DFT results

compound  symmetry  case  method  remark  result
Gd-doped, O-deficient tetragonal Hf0.5Zr0.5O2 (P42/nmc) with Gd on 6.25% of cation sites and compensating vacancies on 1.56% of O sites  -  -1% biaxial strain relative to the polar phase's (111) plane, lowest-energy orientation for this phase, one Hf15Zr15Gd2O63 SQS cell  r2SCAN  not checked against measurements  shortest edge of the pseudocubic cell 5.106 Å; middle edge of the pseudocubic cell 5.125 Å; longest edge of the pseudocubic cell 5.183 Å
aqueous [In(C2H6O7P2)(H2O)4]⁺  -  octahedral, singlet, ligand bound by 2 phosphoryl O, protonated at alcohol O and phosphoryl O ×2; ligand, in any protonation state: 1-hydroxyethane-1,1-diphosphonate  ωB97M-V/SMD//B3LYP-D4 with no outer waters  -  HOMO energy -10.047 eV; LUMO energy (may be a diffuse state) 0.059 eV; continuum solvation energy -474.5 kJ/mol; dipole moment (about the center of mass) 23.86 D
a-InGaZnO (In:Ga:Zn = 1:3:2)  -  Ga atom (bonded to 4 O; 2.47 Å from the defect) at an O vacancy holding two H (charge +2; as one H on metal and a hydroxyl; the missing O was bonded to 2 In, 1 Ga and 1 Zn; nearest metals Ga at 1.7 Å, In at 2.2 Å, Zn at 2.6 Å, In at 2.7 Å and Ga at 3.7 Å)  HSE06 on r2SCAN geometries  such values missed their lab check; a learned potential made the glass  quadrupole coupling C_Q of ⁷¹Ga 38.5 MHz
wurtzite AlN with Hf on 18.8% of the cation sites and compensating vacancies on 6.25% of the cation sites  -  stress-free, one quasi-random Al36Hf9N48 cell, uniform polarization reversal through the layered hexagonal structure  r2SCAN+rVV10  -  volume per cation site (at the transition state) 21.26 Å³; c/a ratio (at the transition state) 1.301; calculated band gap (at the transition state) 2.4 eV
gas-phase dissociative ionization e⁻ + BCl2(NMe2) → BCl2 + NMe2⁺ + 2 e⁻  -  -  B2GP-PLYP-D3(BJ)//ωB97X-D3(BJ)  not checked against measurements; a ground state's spin is unsure; the ion is taken intact, though it has a lower isomer  thermochemical threshold energy at 0 K 14.15 eV
gaseous Ti(NMe2)(OH)⁻  -  doublet, anion of: (dimethylamido)(hydroxo)titanium  ωB97X-D3(BJ)  -  Hirshfeld charge on the Ti atom -0.22 e; Hirshfeld charge on the dimethylamido ligand -0.45 e; Hirshfeld charge on the hydroxo ligand -0.33 e; Hirshfeld spin population on the Ti atom 1.05; Hirshfeld spin population on the dimethylamido ligand -0.04; Hirshfeld spin population on the hydroxo ligand -0.01
methylated amorphous SiO2 with 2.8 Si-CH3/nm² and 1.4 OH/nm² (model of SiOCH)  -  CF3C2H4SH adsorbed, A = 1.45 nm² per cell  r2SCAN+rVV10  one patch of a glass that a learned potential made; the slab may have a lower form  shortest distance from the molecule's S to the surface's H 2.28 Å; net Bader charge of the adsorbed molecule 0.02 e
Al2Cu  I4/mcm  gallium-for-copper substitution  optB86b-vdW on r2SCAN geometries  not checked against measurements  solution energy (against bulk Ga and bulk Cu) 0.67 eV
dissociation of adsorbed Mo(CO)6 into adsorbed Mo(CO)5 and CO on Si-terminated hexagonal MoSi2(10-11)  -  -  rev-vdW-DF2  this method puts whole depositions too far uphill; the surface itself rearranges  reaction energy (each species adsorbed separately) -1.70 eV
F-Si(100) surface (2×1, 1 F on each dimer atom)  -  etch step (*Ge)(*Si)(*SiF)SiF + HF(g) → (*Si)(*SiF)SiF2 + *GeH (HF breaking the Si-Ge back bond; Ge in place of one of the site's Si neighbours), simulation cell of 1.18 nm²  r2SCAN+rVV10  -  length of the new Si-F bond in the product 1.59 Å; length of the new Ge-H bond in the product 1.54 Å
AlN(10-10), with one NH2 on each top Al and one H on each top N  -  band of the antisymmetric N-H stretch of weakly hydrogen-bonded NH2 bonded to Al (3 modes per cell) at the reacting site after the step N-H* + HfCl4 → N-HfCl3* + HCl, 0.9 nm² cell  r2SCAN+rVV10  noisy force constants; the product may have lower forms; rough for a hydrogen-bonded group  anharmonic wavenumber (Morse estimate) 3391 cm-1
interstitial H segregated to the (103)[010] STGB of C11b-structured WSi2  -  most energetically favourable interstice, solute density of one atom per 1.00 nm²  r2SCAN  not checked against measurements  segregation energy from an interstitial site in bulk WSi2 (negative if bound) -0.13 eV
InGaZnO4 (amorphous)  -  Zn atom (neighbours O at 1.92, 2.03 and 2.18 Å; H at 1.67 Å; nearest metal Zn at 3.07 Å; 1.67 Å from the defect) at interstitial H (charge -1; as H on metal; nearest metals Zn at 1.7 Å, Zn at 1.7 Å, In at 2.6 Å, Ga at 3.3 Å and Zn at 3.3 Å)  r2SCAN  such values missed their lab check; a learned potential made the glass; usually not the lowest form at this charge; the sign means little, as η is near 1  quadrupole coupling C_Q of ⁶⁷Zn 16.1 MHz; field-gradient asymmetry η 0.99
SiCl adsorbate on PtSi(011) with Si termination, indexed with axes b < a < c  -  -  rev-vdW-DF2  some starts fell apart, so it may be short-lived  net Bader charge on the adsorbate 0.44 e; work function change on adsorption (one adsorbate per 1.58 nm²) 0.02 eV; highest harmonic wavenumber of the adsorbate 521 cm-1
gas-phase dissociative electron attachment e⁻ + InMe3(OH2) → InMe2(OH2) + CH3⁻  -  -  CCSD(T)//ωB97X-D3(BJ)  not checked against measurements  thermochemical threshold energy at 0 K 2.77 eV
AlSc  Pm-3m  missing scandium atom  r2SCAN  this method missed its lab check on diffusion in compounds  migration barrier 1.56 eV; activation energy of diffusion, formation plus migration (stoichiometric crystal at 300 °C) 2.30 eV
MoP  P-6m2  free-standing 1.75 nm thick (0001) film, 11 atomic layers, both faces Mo-terminated, with 5.5 F atoms/nm² adsorbed in an ordered layer on the top face, 300 K, current along [11-20]  r2SCAN  not checked against measurements  ballistic conductance per width 12.1 G₀/nm; ballistic conductance per cross-sectional area 0.534 ×10¹⁵ S/m²; ratio to the bulk's ballistic conductance per area 0.891; ratio to the bulk's conductivity (at the same constant relaxation time) 0.511; ratio to the clean film's ballistic conductance (along the same crystal direction) 0.966
pristine Pt(111) surface  -  etch step HF(g) → F (on 1 Pt) + H (on 1 Pt) (HF breaking its H-F bond), surface area of 1.07 nm² per cell  r2SCAN+rVV10  not checked against measurements; its electronic state is in doubt  adsorption energy before reaction (negative if bound) -0.24 eV; reaction energy (from the separated reactants to the product) 0.16 eV
amorphous In-Ga-Zn oxide (In:Ga:Zn = 2:1:1)  -  O atom (bonded to 2 In and 1 Zn; 3.25 Å from the defect) at an O vacancy holding one H (charge -1; as H on metal; the missing O was bonded to 2 In and 1 Ga; nearest metals In at 1.9 Å, Ga at 2.1 Å, In at 2.3 Å, Zn at 2.7 Å and Zn at 3.2 Å)  r2SCAN  such values missed their lab check; a learned potential made the glass; it may ionize in a larger cell; metals trap two of the electrons, and in HSE06 such forms are almost never as stable as charge +1  quadrupole coupling C_Q of ¹⁷O -5.28 MHz; field-gradient asymmetry η 0.78
InP  -  tin-for-indium substitution paired with a missing indium atom, most stable configuration on the diffusion path  r2SCAN  this method missed its lab check  lowest principal value of the elastic dipole (positive if it expands the crystal) (charge -2, Fermi level at the valence band top) -9.6 eV; middle principal value of the elastic dipole (positive if it expands the crystal) (charge -2, Fermi level at the valence band top) -9.4 eV; highest principal value of the elastic dipole (positive if it expands the crystal) (charge -2, Fermi level at the valence band top) -8.8 eV
beta-Si3N4  -  aluminum-for-silicon substitution paired with a carbon-for-silicon substitution, charge 0, spin 1/2, about C1 symmetry, nucleus: Si with 4 N at 1.72 to 1.74 Å, 1.72 Å from the atom with the most spin, the lower in isotropic coupling's size of 2 such  PBEsol on HSE06 geometries  the isotropic part lacks core polarization  isotropic ²⁹Si hyperfine coupling a 22.6 MHz; axial ²⁹Si hyperfine coupling b (A∥ = a + 2b) -0.86 MHz
aqueous cleavage of the Si-Si bond of Si(SiH3)(CH3)(OH)-SiH3 (a cluster model of silicon with carbon) by F⁻  -  3 additional explicit water molecules, 1 M etchant, associative mechanism  PBE0-D3(BJ)/SMD//B3LYP-D4  this method missed its lab check  Gibbs energy barrier at 25 °C (largest rise from the reactants or any minimum reached first) 68.1 kJ/mol; log10 of the Eyring rate per bond in s⁻¹ (25 °C, 1 mol/L of etchant) 0.9
RhO2* → RhO* + O* on Rh(211)  -  -  harmonic transition-state theory on rev-vdW-DF2  this method missed its lab check on barriers  log10 of the forward rate constant in s⁻¹ (200 °C) 9.9; log10 of the forward rate constant in s⁻¹ (300 °C) 10.5; log10 of the forward rate constant in s⁻¹ (400 °C) 10.8; log10 of the backward rate constant in s⁻¹ (300 °C, per site at unit coverages) 8.0
amorphous indium gallium oxide with an atomic In:Ga ratio of 3:1  -  O atom (neighbours In at 2.04 Å (which has 5 O), In at 2.14 Å (6 O), In at 2.17 Å (5 O); 5.48 Å from the defect) at an O vacancy holding one H (charge 0; as H on metal; the missing O was bonded to 2 In and 2 Ga; nearest metals Ga at 2.0 Å, In at 2.3 Å, Ga at 2.4 Å, In at 2.4 Å and Ga at 3.4 Å)  HSE06 on r2SCAN geometries  a learned potential made the glass; it may ionize in a larger cell; this form is never the stable one in HSE06  net s spin on the atom (in its PAW sphere) 0.008 electrons; net p spin on the atom (in its PAW sphere) 0.049 electrons
bare C54-TiSi2(001)  -  reaction HfCp2Cl2 → Hf(C5H5)Cl2* + C5H5* (with further changes of bonds; HfCp2Cl2 = dichlorobis(cyclopentadienyl)hafnium), 1.57 nm² cell, gas at 10 Pa  transition-state theory on rev-vdW-DF2//r2SCAN+rVV10  this method missed its lab check on sticking probabilities; a higher saddle may lie on the way; other bonds change too; the adsorbed molecule has a nearly broken bond; the saddle may be that of another motion; the slab has a lower form  log10 of the rate constant of the reaction from the adsorbed state in s⁻¹ (250 °C) 12.9
AlB2-type MgB2  P6/mmm  -  HSE06  not checked against measurements  ballistic conductance per area (across the (0001) plane) 0.706 ×10¹⁵ S/m²; ballistic conductance per area (across the (10-10) plane) 0.784 ×10¹⁵ S/m²; ballistic conductance per area (across the (11-20) plane) 0.782 ×10¹⁵ S/m²; ballistic conductance per area (across the (10-11) plane) 0.767 ×10¹⁵ S/m²; ballistic conductance per area (mean over all planes) 0.769 ×10¹⁵ S/m²
Sn_Ga with added H near the a-SiO2/a-InGaZnO4 interface  -  in the amorphous InGaZnO4, 6.3 Å away from interface 1  r2SCAN  one site in one model; this method missed its lab check  O-H bond length (charge state +2) 1.005 Å; harmonic O-H stretch wavenumber (charge state +2) 2948 cm-1; anharmonic O-H stretch wavenumber (charge state +2) 2507 cm-1; harmonic O-D stretch wavenumber (charge state +2) 2146 cm-1; anharmonic O-D stretch wavenumber (charge state +2) 1921 cm-1
reaction [Hg(H2O)6]²⁺ + C2H7NO ⇌ [Hg(C2H7NO)(H2O)3]²⁺ + 3 H2O in aqueous solution  -  ligand, in any protonation state: ethanolamine  DLPNO-CCSD(T)/CBS//B3LYP-D4 plus ωB97M-V/SMD solvation with no outer waters  the same calculation in ωB97M-V/SMD missed its lab check; the method's mean absolute error on like measurements is 9.5 log units  log10 of the binding constant at 25 °C 13.5
gaseous MoMeCl3  -  name: trichloro(methyl)molybdenum  PBE0-D3(BJ)//ωB97X-D3(BJ)  the singlet is spin-contaminated, so the true gap is probably about twice this  electronic energy of the singlet relative to the triplet 0.38 eV
P42/nmc HfO2 containing 6.25 cation% Al, 3.12 cation% Ce and compensating vacancies on 1.56% of O sites  -  no applied stress, one SQS realization with cell contents Hf29Al2CeO63  r2SCAN  not checked against measurements; the tetragonal cell is distorted, and is tetragonal only on average  mean optical permittivity 4.66
gas-phase ligand exchange Cu(iPr-amd) + SiH2Cl2 → CuCl + SiH2ClN(C(CH3)(NCH(CH3)2))(CH(CH3)2)  -  iPr-amd: N,N'-diisopropylacetamidinate  ωB97M-V//ωB97X-D3(BJ)  not checked against measurements; a lower saddle may exist  activation enthalpy at 298 K (from separated reactants, singlet path) -42.8 kJ/mol
the gas-phase ion-pair formation e⁻ + HfCl3(OSiH3) → HfCl3⁺ + SiH3O⁻ + e⁻  -  -  CCSD(T)//ωB97X-D3(BJ)  not checked against measurements  thermochemical threshold energy at 0 K 10.72 eV